{"formula": "ordered Mo0.5W0.5Co2Ni", "sg": "Cmmm", "case": "-2.4% biaxial strain in the (010) plane", "xc": "BLYP", "calculated energy band gap [eV]": 0.00}
{"formula": "Ni4AgPtFe2", "sg": "P4/mmm", "xc": "PBEsol", "ΔEf [eV atom⁻¹]": 0.03}
{"formula": "ZrNbHfS6", "sg": "R3", "xc": "r2SCAN+rVV10", "remark": "without LO-TO splitting", "highest optical phonon frequency at Γ [cm⁻¹]": 349}
{"formula": "In3Ga4AlN8", "sg": "Pm", "xc": "HSE06", "strong-absorption onset (α = 10 μm⁻¹) [eV]": 3.271, "optical reflectance for 589 nm light [%]": 18.92, "RI at 589 nm": 2.539, "optical constant k at λ = 589 nm": 0.054, "RI at 193 nm": 2.598, "optical constant k at λ = 193 nm": 1.067}
{"formula": "Sc2Ca3O6", "sg": "I4/mmm", "xc": "SG4", "mh* (harmonic average over directions) [m0]": 1.224}
{"formula": "C2N4O4S3", "sg": "C2/c", "xc": "r2SCAN+rVV10", "mh* (harmonic average over directions) [m0]": 2.840}
{"formula": "Ru7V", "sg": "P-6m2", "xc": "PBEsol", "ΔEf [eV atom⁻¹]": -0.07}
{"formula": "Na5HCl4", "sg": "I4/mmm", "xc": "PBEsol", "compression modulus [GPa]": 25}